{"formula": "Co2Mo", "case": "(001)-oriented film, about 8 Å thick ({0001} on the underlying hexagonal axes), with Ni for the outermost Co", "xc": "vdW-DF2", "work function [eV]": 5.10}
{"formula": "SnGaMg4", "case": "(101)-oriented film, about 11 Å thick ({111} on the underlying cubic axes)", "xc": "DFT (r2SCAN)", "work function [eV]": 3.71}
{"formula": "Si7C", "sg": "I-42m", "case": "(100) surface, 10.3 Å film", "xc": "DFT (PBEsol)", "work function [eV]": 4.77}
{"formula": "BiNa2Cs(110)", "sg": "Fm-3m, #225", "case": "8.6 Å film", "xc": "TM", "work function [eV]": 2.89}
{"formula": "NbZr2HfN4(11-20)", "sg": "R-3m, #166", "case": "4.8 Å film", "xc": "DFT (r2SCAN)", "work function [eV]": 3.34}
{"formula": "MoW2Ta(110)", "sg": "P4mm, #99", "case": "9.0 Å film", "xc": "WC", "work function [eV]": 4.93}
{"formula": "VSiTe", "sg": "P4/nmm", "case": "sheet, 1 layer", "xc": "DFT-LDA", "work function [eV]": 4.74}
{"formula": "rutile VO2(110)", "case": "6.4 Å film", "expt.": "VO2 (P21/c): work function 4.81 eV", "xc": "vdW-DF2", "work function [eV]": 5.53}
{"formula": "InCaAs(110)", "sg": "P4/nmm, #129", "case": "11.7 Å film", "xc": "WC", "work function [eV]": 4.20}
{"formula": "MnP-type VS(110)", "case": "8.3 Å film", "xc": "DFT (r2SCAN)", "work function [eV]": 4.35}
{"formula": "GaNiY(010)", "sg": "Pnma, #62", "case": "8.5 Å film", "xc": "HSE12", "work function [eV]": 3.79}
{"formula": "TaZr2Ge2(100)", "sg": "P4/mbm, #127", "case": "6.9 Å film", "xc": "DFT (PBEsol)", "work function [eV]": 3.83}
{"formula": "SrCu2Sn", "sg": "R-3m", "case": "(11-20) surface, 6.7 Å film", "xc": "DFT (r2SCAN)", "work function [eV]": 3.94}
{"formula": "ReMoS3Se", "sg": "Cm, #8", "case": "2D sheet, 1 layer", "xc": "rVV10", "remark": "doubtful", "work function [eV]": 4.39}
{"formula": "TiNiSi", "sg": "P-62m", "case": "(10-10) surface, 5.2 Å film", "xc": "DFT (r2SCAN)", "work function [eV]": 3.58}
{"formula": "AgPt2", "case": "(11-20)-oriented film, about 12 Å thick ({110} on the underlying cubic axes), with Cu for the outermost Ag", "xc": "DFT (PBEsol)", "work function [eV]": 5.13}
{"formula": "Zn6HfSc5", "case": "(010)-oriented film, about 14 Å thick ({110} on the underlying cubic axes), with Lu for the outermost Sc", "xc": "DFT (PBEsol)", "work function [eV]": 3.66}
{"formula": "La2Ni3", "sg": "Cmce", "case": "(110) surface, 4.4 Å film", "xc": "vdW-DF", "work function [eV]": 1.58}
{"formula": "SnZrS2Se2", "case": "aluminum atom occupying a tin lattice site (Al_Sn) in a sheet, under -0.5% of biaxial strain in its plane, 16.7% Al", "xc": "DFT (r2SCAN)", "remark": "doubtful", "work function [eV]": 6.49}
{"formula": "AlPtSc(001)", "sg": "Pnma, #62", "case": "15.0 Å film", "xc": "DFT (r2SCAN)", "work function [eV]": 3.57}
{"formula": "Cd2Hg(001)", "sg": "I4/mmm, #139", "case": "17.3 Å film", "xc": "DFT (r2SCAN)", "work function [eV]": 3.77}
{"formula": "SnRhSr(100)", "sg": "P4/nmm, #129", "case": "11.2 Å film", "xc": "DFT (r2SCAN)", "work function [eV]": 3.09}
{"formula": "RhV(100)", "sg": "Cmmm, #65", "case": "11.5 Å film", "xc": "DFT (r2SCAN)", "work function [eV]": 4.58}
{"formula": "FeMoV2(110)", "sg": "Fm-3m, #225", "case": "8.3 Å film", "xc": "DFT (r2SCAN)", "work function [eV]": 4.75}